Computed values

Formula & Space group & Case & Functional & Remark & Result \\
\hline
triclinic C$_{26}$H$_8$Br$_2$F$_{14}$N$_2$O$_4$ & P-1 & - & r2SCAN+rVV10 & doubtful & harmonic average of the effective mass of holes over crystal directions 4.821 m_0 \\
MgNiSn2O6 & R3 & - & HSE06 & - & harmonic average of the effective mass of holes over crystal directions 2.014 m_0; maximum local spin moment 1.756 μB \\
monoclinic SrPb$_2$SnTe$_3$S & Pm & uniaxially strained by -1% along [100] & PBEsol & doubtful & harmonic average of the effective mass of holes over crystal directions 0.119 m_0 \\
monoclinic In$_5$AlP$_6$ & Pm & - & r2SCAN & - & harmonic average of the effective mass of holes over crystal directions 0.218 m_0 \\
C3H5N9 & P-1 & +3% biaxial strain in the (001) plane, other dimensions held & rVV10 & doubtful & harmonic average of the effective mass of holes over crystal directions 5.705 m_0 \\
trigonal In$_2$AlN$_3$ & P3m1 & +1.5% strain along [0001], no Poisson relaxation & LAK & - & harmonic average of the effective mass of holes over crystal directions 0.395 m_0 \\
rhombohedral Li$_3$AuCl$_4$ & R3m & - & PBEsol & doubtful & harmonic average of the effective mass of holes over crystal directions 3.418 m_0 \\
C18H10Cl2O2Se2 & P-1 & at 1 GPa & HSE06+D3 & doubtful & harmonic average of the effective mass of holes over crystal directions 4.646 m_0 \\
orthorhombic SeO$_3$ & Ama2 & - & r2SCAN+D3(BJ) & - & harmonic average of the effective mass of holes over crystal directions 2.364 m_0 \\
CaS2C2O6F6 & R-3 & - & rev-vdW-DF2 & doubtful & harmonic average of the effective mass of holes over crystal directions 5.263 m_0 \\
BeO & P42/mnm & -1% uniaxial strain along [100] & r2SCAN-L & - & harmonic average of the effective mass of holes over crystal directions 1.280 m_0; E$_{strained}$ − E$_{unstrained}$ 0.724 meV atom⁻¹; uniaxial normal stress (compression negative) -2.800 GPa \\
ZnIn3AsTe4 & P1 & - & PBEsol & - & harmonic average of the effective mass of holes over crystal directions 0.135 m_0 \\
orthorhombic Cu$_2$ZnSiS$_2$Se$_2$ & Fmm2 & at 8 gigapascals & r2SCAN & - & harmonic average of the effective mass of holes over crystal directions 0.473 m_0 \\
monoclinic Cd$_6$S$_2$Se$_3$Te & Pm & - & PBEsol & - & harmonic average of the effective mass of holes over crystal directions 0.165 m_0 \\
ZnN6 & C2 & - & r2SCAN & - & harmonic average of the effective mass of holes over crystal directions 1.699 m_0 \\
tetragonal ZnTiO$_3$ & I4/mcm & - & vdW-DF-C09 & doubtful & harmonic average of the effective mass of holes over crystal directions 0.600 m_0 \\
monoclinic HfZr$_2$S$_3$Se$_3$ & Cm & under biaxial strain of +0.8% in the (001) plane & r2SCAN+rVV10 & - & harmonic average of the effective mass of holes over crystal directions 0.726 m_0 \\
trigonal MgCd$_2$HgSe$_4$ & P3m1 & - & r2SCAN & - & harmonic average of the effective mass of holes over crystal directions 0.245 m_0; G$_{VRH}$ 15.04 GPa; Hill-averaged Young's modulus 41.07 GPa; elastic constant C$_{11}$ 72.02 GPa; elastic constant C$_{12}$ 43.53 GPa \\
monoclinic Al$_8$PAs$_3$Sb$_4$ & C2 & uniaxially strained by +0.75% along [010] & PBEsol & - & harmonic average of the effective mass of holes over crystal directions 0.216 m_0 \\
pyrochlore Ca$_2$Ta$_2$O$_7$ & - & uniaxially strained by -1% along [110] & PBEsol & - & harmonic average of the effective mass of holes over crystal directions 1.606 m_0; E$_{strained}$ − E$_{unstrained}$ 1.168 meV atom⁻¹; uniaxial normal stress (compression negative) -2.632 GPa \\
orthorhombic ScAl$_4$N$_5$ & Immm & under biaxial strain of -1.2% in the (001) plane & LAK & - & harmonic average of the effective mass of holes over crystal directions 0.516 m_0; E$_{strained}$ − E$_{unstrained}$ 5.180 meV atom⁻¹; average in-plane stress (tensile positive) -8.012 GPa \\
tetragonal Ba$_5$Bi$_2$O$_2$ & P4/mmm & - & r2SCAN & - & harmonic average of the effective mass of holes over crystal directions 0.213 m_0 \\
rhombohedral Al$_6$NAs$_5$ & R3 & - & r2SCAN & - & harmonic average of the effective mass of holes over crystal directions 0.401 m_0; G$_{VRH}$ 50.04 GPa; Hill-averaged Young's modulus 126.0 GPa; elastic constant C$_{11}$ 161.3 GPa; elastic constant C$_{12}$ 59.20 GPa \\
monoclinic C$_6$H$_6$Se$_4$ & P2$_1$ & at 0.5 gigapascals & r2SCAN+D3(BJ) & doubtful & harmonic average of the effective mass of holes over crystal directions 1.667 m_0 \\